monoclinic Mg8SeSTe6 [No. 6] by r2SCAN meta-GGA => electron band mass 0.21 m0
tetragonal K5AgO2Po [No. 123] by DFT-LDA (remark: doubtful) => electron band mass 0.97 m0
AgZnHgI5 [P1] by GGA-PBEsol => electron band mass 0.34 m0
Be3Zn2S3Se2 [R3m] by HSE06 hybrid DFT => electron band mass 0.38 m0
tetragonal MgAl2Se4 [No. 121] by EV93 => electron band mass 0.25 m0
PbHg4Te5 [Imm2] by GGA-PBEsol => electron band mass 0.17 m0
rhombohedral CaMgBiI [No. 166] by rVV10 => electron band mass 0.36 m0
monoclinic NaAuPbSe2 [No. 13] by r2SCAN meta-GGA => electron band mass 0.32 m0
KAg3SnSe4 [P-43m] by HSE06 hybrid DFT => electron band mass 0.28 m0
rhombohedral Pb4SSeTe2 [No. 166] by r2SCAN+rVV10 => electron band mass 0.15 m0
trigonal KSrRhF6 [No. 149] by r2SCAN+SOC (remark: doubtful) => electron band mass 4.53 m0
monoclinic Cd4MgBeSe5Te [No. 8] by r2SCAN+D3(BJ) => electron band mass 0.15 m0
trigonal AlGa3O4F4 [No. 156] by vdW-DF3-opt2 => electron band mass 0.32 m0
rhombohedral KLi2Sb [No. 160] by r2SCAN meta-GGA => electron band mass 0.24 m0
tetragonal Li2GaAlO4 [No. 82] by DFT-LDA => electron band mass 0.45 m0
monoclinic In4AlGaP2As4 [No. 8] by r2SCAN+D3(BJ) => electron band mass 0.06 m0
InAl2PAs2 [Cm] by r2SCAN meta-GGA => electron band mass 0.33 m0
rhombohedral Sc3GaAlN5 [No. 160] by HSE06 hybrid DFT => electron band mass 1.84 m0
Cs3RbPb4Br12 [Pm] by GGA-PBEsol => electron band mass 0.59 m0
SrMgAsO4F [C2/c] by GGA-PBEsol => electron band mass 0.46 m0
Mg2In2O5 [R3m] by SCAN+rVV10 => electron band mass 0.27 m0
monoclinic Cs2Rb2Au2HCl [No. 10] by GGA-PBEsol => electron band mass 0.67 m0
TiSi4C5 [P3m1] by GFN1-xTB (tight binding) => electron band mass 1.43 m0
monoclinic Ba3SrI4Br4 [No. 6] by rev-vdW-DF2 => electron band mass 0.52 m0
Ga3AlSb2As2 [Amm2] by mBEEF => electron band mass 0.04 m0
tetragonal ordered CdS0.8Se0.2 [No. 82] by DFT-LDA => electron band mass 0.08 m0
tetragonal NaInF2Cl2 [No. 123] by r2SCAN meta-GGA => electron band mass 0.39 m0
rhombohedral LiAlSn2O6 [No. 146] by r2SCAN meta-GGA => electron band mass 0.34 m0
monoclinic Bi2Si2O7 [No. 12] by r2SCAN+D3(BJ)-ATM => electron band mass 0.70 m0
In2Ga3P3As2 [R3m] by r2SCAN meta-GGA => electron band mass 0.07 m0
monoclinic B3PAsSb [No. 8] by optPBE-vdW => electron band mass 0.31 m0
trigonal In4Al2AsP5 [No. 156] by GGA-PBEsol => electron band mass 0.08 m0